Computed values

HSE06 ΔSCF on r2SCAN geometries predicts that an O atom (neighbours Ga at 1.84 Å (which has 4 O), Ga at 1.86 Å (4 O), In at 2.19 Å (5 O)) in a-InGaZnO₄ (cooling rate 3 K/ps) (defect-free, quenched sample 2) (remark: not checked against measurements; a learned potential made the glass) has a core-level O 1s binding-energy shift (relative to its element's mean in the defect-free film) of 0.41 eV. r2SCAN ΔSCF predicts that an O atom (neighbours Ga at 1.86 Å (which has 5 O), Ga at 1.89 Å (5 O), Zn at 1.98 Å (5 O); 3.01 Å from the defect) at interstitial H (charge -1; as H on metal; nearest metals Ga at 1.6 Å, Ga at 2.4 Å, Ga at 2.9 Å, Ga at 3.0 Å and Zn at 3.1 Å) in gallium zinc oxide (amorphous, 5 Ga per 1 Zn) (remark: not checked against measurements; a learned potential made the glass; usually not the lowest form at this charge; without the cell's charged background, about 0.2 eV higher per unit of positive charge) has a core-level O 1s binding-energy shift (relative to its element's mean in the defect-free film) of -0.61 eV. HSE06 ΔSCF on r2SCAN+rVV10 geometries gives an O atom (bonded to C, and to Hf of the surface) of intact adsorbed acetylacetone (enol) on fluorinated monoclinic HfO2(-111), with 18.3 F per nm² (coverage 0.76 per nm²) (remark: not checked against measurements; the surface is metastable, as it has a lower form; a bond of the surface opens) a core-level O 1s binding-energy shift (relative to O bonded to C in gaseous Hacac) of 2.51 eV. PBEsol ΔSCF on r2SCAN+rVV10 geometries gives an O atom (bonded to C and Hf, and to Ru of the surface; one of 3 alike) of intact adsorbed Hf(OMe)4 on bare Ru(0001) (coverage 0.99 per nm²) (remark: not checked against measurements) a core-level O 1s binding-energy shift (relative to O bonded to C and Hf in gaseous Hf(OMe)4, after adding the adsorbate-free surface's work function) of -0.57 eV. r2SCAN ΔSCF on HSE06 geometries gives an O atom (bonded to 1 Ga at 1.86 Å, 2 Zn at 1.95 to 2.30 Å and 1 In at 2.22 Å; 6.7 Å into the amorphous InGaZnO4 from the interface) in a stack of amorphous InGaZnO₄ capped with amorphous Al₂O₃ (remark: atoms' shifts narrowly missed their lab check; one small model of the interface) a core-level O 1s binding-energy shift (relative to the mean line inside the amorphous InGaZnO4) of 0.99 eV. HSE06 ΔSCF on r2SCAN+rVV10 geometries predicts that an O atom (in CF2O; bonded to C, and to Si of the surface) of reacted COF2 (turned into CHF2O2 (with OH from the slab, on Si)) on (101)-oriented α-cristobalite SiO₂ with a single-silanol surface concentration of 4.9 × 10¹⁴ cm⁻² (coverage 0.61 per nm²) (remark: not checked against measurements; other products may be lower) has a core-level O 1s binding-energy shift (relative to O bonded to C in gaseous COF2) of -1.70 eV. HSE06 ΔSCF on r2SCAN geometries gives an O atom (of a hydroxyl; neighbours Zn at 1.97 Å (which has 4 O), Zn at 2.05 Å (4 O), Zn at 2.06 Å (4 O); H at 0.980 Å; 0.98 Å from the defect) at interstitial H (charge -1; as a hydroxyl; nearest metals Zn at 2.5 Å, Zn at 2.6 Å, Zn at 2.7 Å, Zn at 3.0 Å and Zn at 3.0 Å) in gallium zinc oxide (amorphous, 1 Ga per 5 Zn) (remark: a learned potential made the glass; it may ionize in a larger cell; metals trap two of the electrons, and in HSE06 such forms are almost never as stable as charge +1; without the cell's charged background, about 0.2 eV higher per unit of positive charge) a core-level O 1s binding-energy shift (relative to its element's mean in the defect-free film) of 1.52 eV. PBEsol ΔSCF on r2SCAN geometries predicts that an O atom (bonded to 4 Hf at 2.14 to 2.81 Å and 1 Ta at 2.16 Å; 2.0 Å into the amorphous HfO2 from the electrode's outer plane) in a stack of TaN(001)–amorphous HfO₂–TaN(001) junction (remark: atoms' shifts narrowly missed their lab check; one small model of the interface; the shift's zero is unsure by a few tenths of an eV) has a core-level O 1s binding-energy shift (relative to the mean line 3 to 5.5 Å from the metal in the amorphous HfO2) of -0.31 eV, an initial-state part of the O 1s shift (relative to the mean line 3 to 5.5 Å from the metal in the amorphous HfO2) of 0.11 eV and a final-state (screening) part of the O 1s shift (relative to the mean line 3 to 5.5 Å from the metal in the amorphous HfO2) of -0.42 eV. PBEsol ΔSCF on HSE06 geometries predicts that an O atom (bonded to 1 Al at 1.75 Å and 1 Ga at 1.86 Å with an angle of 111°; 0.1 Å into the amorphous Al2O3 from the interface) in a stack of overlayer of Al₂O₃ on (001)-oriented In₀.₅Ga₀.₅As terminated by cations (remark: atoms' shifts narrowly missed their lab check; one small model of the interface; the alloy is an ordered stand-in) has a core-level O 1s binding-energy shift (relative to the mean line inside the amorphous Al2O3) of -1.56 eV, an initial-state part of the O 1s shift (relative to the mean line inside the amorphous Al2O3) of -0.28 eV and a final-state (screening) part of the O 1s shift (relative to the mean line inside the amorphous Al2O3) of -1.28 eV. PBEsol ΔSCF on HSE06 geometries predicts that an O atom (bonded to 1 Ga at 1.75 Å, 1 Zn at 2.00 Å and 1 In at 2.08 Å; 3.0 Å from the defect's centre; 1.8 Å into the amorphous InGa3Zn2O8 from the interface) at an O vacancy with added F (charge +1; 0.8 Å into the amorphous InGa3Zn2O8 from the interface) in a stack of amorphous HfO2 on amorphous InGa3Zn2O8 (remark: atoms' shifts narrowly missed their lab check; one small model of the interface; includes a wider rearrangement of the stack) has a core-level O 1s binding-energy shift (relative to the mean line inside the amorphous InGa3Zn2O8 without the defect) of -0.08 eV, an initial-state part of the O 1s shift (relative to the mean line inside the amorphous InGa3Zn2O8 without the defect) of -0.20 eV and a final-state (screening) part of the O 1s shift (relative to the mean line inside the amorphous InGa3Zn2O8 without the defect) of 0.12 eV. LAK ΔSCF on r2SCAN geometries gives an O atom (neighbours Ga at 1.85 Å (which has 4 O), Ga at 1.90 Å (3 O), Ga at 1.93 Å (4 O); 2.2 Å from the defect) at an O vacancy (charge 0; the missing O was bonded to 4 Ga; nearest metals Ga at 1.8 Å, Ga at 2.1 Å, Ga at 2.3 Å, Ga at 2.3 Å and Ga at 3.2 Å) in amorphous In-Ga oxide (In:Ga = 1:2) (remark: not checked against measurements; a learned potential made the glass) a core-level O 1s binding-energy shift (relative to its element's mean in the defect-free film) of 0.59 eV. r2SCAN ΔSCF predicts that an O atom (of a hydroxyl; neighbours In at 2.18 Å (which has 6 O), In at 2.18 Å (5 O), In at 2.57 Å (6 O); H at 0.970 Å; 0.97 Å from the defect) at interstitial H (charge +1; as a hydroxyl; nearest metals In at 2.6 Å, In at 2.6 Å, In at 2.8 Å, In at 2.8 Å and In at 3.5 Å) in amorphous In2O3 (remark: a learned potential made the glass; without the cell's charged background, about 0.2 eV higher per unit of positive charge) has a core-level O 1s binding-energy shift (relative to its element's mean in the defect-free film) of 2.35 eV. r2SCAN ΔSCF gives an O atom (neighbours Ga at 1.86 Å (which has 4 O), Ga at 1.93 Å (5 O), Ga at 1.99 Å (4 O); 2.18 Å from the defect) at an O vacancy holding one H (charge -1; as H on metal; the missing O was bonded to 3 Ga; nearest metals Ga at 1.9 Å, Ga at 1.9 Å, Ga at 2.3 Å, Zn at 3.2 Å and Ga at 3.3 Å) in gallium zinc oxide (amorphous, 2 Ga per 1 Zn) (remark: not checked against measurements; a learned potential made the glass; metals trap two of the electrons, and in HSE06 such forms are almost never as stable as charge +1; without the cell's charged background, about 0.2 eV higher per unit of positive charge) a core-level O 1s binding-energy shift (relative to its element's mean in the defect-free film) of 0.58 eV. r2SCAN ΔSCF on HSE06 geometries gives an O atom (bonded to 3 Al at 1.77 to 2.08 Å; 3.0 Å from the defect's centre; 3.4 Å into the amorphous Al2O3 from the interface at the Ga face (0001) of GaN) at an O vacancy (charge +2; 0.8 Å into the amorphous Al2O3 from the interface at the Ga face (0001) of GaN) in a stack of Al₂O₃/GaN(0001) stack (remark: atoms' shifts narrowly missed their lab check; one small model of the interface; the glass has partly ordered; includes a wider rearrangement of the stack) a core-level O 1s binding-energy shift (relative to the same atom without the defect) of 0.95 eV. PBEsol ΔSCF on r2SCAN geometries predicts that an O atom (bonded to 3 Hf at 2.01 to 2.36 Å; 2.8 Å from the defect's centre; 4.3 Å into the amorphous HfO2 from the electrode's outer plane) at C on O's site (2.1 Å into the amorphous HfO2 from the electrode's outer plane) in a stack of amorphous HfO2 and amorphous SiO2 between TiN(001) electrodes with 1.7 more O per nm² (remark: atoms' shifts narrowly missed their lab check; one small model of the interface; includes a wider rearrangement of the stack; the shift's zero is unsure by a few tenths of an eV) has a core-level O 1s binding-energy shift (relative to the mean line 3 to 5.5 Å from the metal in the amorphous HfO2 without the defect) of -0.27 eV, an initial-state part of the O 1s shift (relative to the mean line 3 to 5.5 Å from the metal in the amorphous HfO2 without the defect) of -0.13 eV and a final-state (screening) part of the O 1s shift (relative to the mean line 3 to 5.5 Å from the metal in the amorphous HfO2 without the defect) of -0.14 eV. r2SCAN ΔSCF predicts that an O atom (of a hydroxyl; neighbours Ga at 1.88 Å (which has 4 O), Ga at 1.96 Å (6 O); H at 1.002 Å; 1.0 Å from the defect) at interstitial H (charge -1; as a hydroxyl; nearest metals Ga at 2.4 Å, Ga at 2.4 Å, Ga at 2.6 Å, In at 2.9 Å and In at 3.1 Å) in amorphous In-Ga oxide (In:Ga = 1:1) (remark: a learned potential made the glass; it may ionize in a larger cell; metals trap two of the electrons, and in HSE06 such forms are almost never as stable as charge +1; includes a lasting rearrangement of the glass; without the cell's charged background, about 0.2 eV higher per unit of positive charge) has a core-level O 1s binding-energy shift (relative to its element's mean in the defect-free film) of 1.01 eV. r2SCAN ΔSCF predicts that the hydrogen–fluorine complex (Hᵢ–F_{O}) in anatase TiO₂ (space group I4₁/amd, No. 141) (charge +2, atom: O with 1 H at 0.98 Å and 3 Ti at 2.08 to 2.19 Å, 1.0 Å from the defect) (remark: such values missed their lab check) has a core-level O 1s binding-energy shift (relative to the perfect crystal) of 1.89 eV, an initial-state part of the O 1s shift (relative to the perfect crystal) of 0.91 eV and a final-state (screening) part of the O 1s shift (relative to the perfect crystal) of 0.98 eV. HSE06 ΔSCF on r2SCAN geometries predicts that an O atom (neighbours Ga at 1.87 Å (which has 5 O), Ga at 1.89 Å (4 O), In at 2.12 Å (5 O)) in amorphous In-Ga-Zn oxide (In:Ga:Zn = 2:1:1) (defect-free, quenched sample 2) (remark: not checked against measurements; a learned potential made the glass) has a core-level O 1s binding-energy shift (relative to its element's mean in the defect-free film) of 0.27 eV. LAK ΔSCF on r2SCAN geometries gives an O atom (bonded to 1 Ti at 1.83 Å and 2 Hf at 2.07 to 2.10 Å; 2.8 Å from the defect's centre; 1.8 Å into the amorphous HfO2 from the electrode's outer plane) at interstitial O (1.8 Å into the amorphous HfO2 from the electrode's outer plane) in a stack of amorphous HfO₂ sandwiched between TiN(001) electrodes with 5.2 additional O atoms/nm² (remark: atoms' shifts narrowly missed their lab check; one small model of the interface; the stack has a lower, rebuilt form; includes a wider rearrangement of the stack; atoms move off their sites) a core-level O 1s binding-energy shift (relative to the same atom without the defect) of -0.26 eV. HSE06 ΔSCF predicts that an O atom (bonded to 3 Si at 1.77 to 1.81 Å; 1.8 Å from the defect's centre; 3.7 Å into the amorphous SiO2 from the interface) at a Si dangling bond (backed by three O) (charge +1; 4.0 Å into the amorphous SiO2 from the interface) in a stack of Si₀.₇₅Ge₀.₂₅(110)/SiO₂ heterostructure with the Si₀.₇₅Ge₀.₂₅ epitaxially strained to Si (remark: atoms' shifts narrowly missed their lab check; one small model of the interface; atoms move off their sites) has a core-level O 1s binding-energy shift (relative to the mean line inside the amorphous SiO2 without the defect) of 2.69 eV. HSE06 ΔSCF predicts that an O atom (bonded to 4 La at 2.23 to 2.72 Å; 1.5 Å into the amorphous La2O3 from the interface) in a stack of amorphous HfO₂ capped with amorphous La₂O₃ (remark: atoms' shifts narrowly missed their lab check; one small model of the interface) has a core-level O 1s binding-energy shift (relative to the mean line inside the amorphous La2O3) of 0.10 eV. HSE06 ΔSCF predicts that an O atom (bonded to 2 Si at 1.63 to 1.65 Å with an angle of 157°; 4.6 Å from the defect's centre; 0.5 Å into the amorphous SiO2 from the interface) at a regular Si-Si bond with added 2 F (charge 0; 1.1 Å into the Si from the interface) in a stack of SiO₂/Si(001) (model 2) (remark: atoms' shifts narrowly missed their lab check; one small model of the interface) has a core-level O 1s binding-energy shift (relative to the mean line inside the amorphous SiO2 without the defect) of -0.91 eV. r2SCAN ΔSCF gives an O atom (neighbours Ga at 1.84 Å (which has 4 O), Zn at 1.92 Å (4 O), Zn at 1.98 Å (4 O); 2.78 Å from the defect) at interstitial H (charge -1; as H on metal; nearest metals Zn at 1.6 Å, Ga at 2.6 Å, Ga at 2.7 Å, Ga at 3.1 Å and Ga at 3.1 Å) in amorphous indium gallium zinc oxide with an atomic ratio of In:Ga:Zn = 2:3:1 (remark: not checked against measurements; a learned potential made the glass; usually not the lowest form at this charge; without the cell's charged background, about 0.2 eV higher per unit of positive charge) a core-level O 1s binding-energy shift (relative to its element's mean in the defect-free film) of -0.07 eV. HSE06 ΔSCF gives an O atom (bonded to 1 Al at 1.70 Å and 1 Ga at 1.79 Å with an angle of 121°; 0.4 Å into the GaAs from the interface) in a stack of Al₂O₃/GaAs(001) stack (Ga-terminated substrate) (remark: atoms' shifts narrowly missed their lab check; one small model of the interface; includes this model's interface dipole) a core-level O 1s binding-energy shift (relative to the mean line inside the amorphous Al2O3) of -2.54 eV.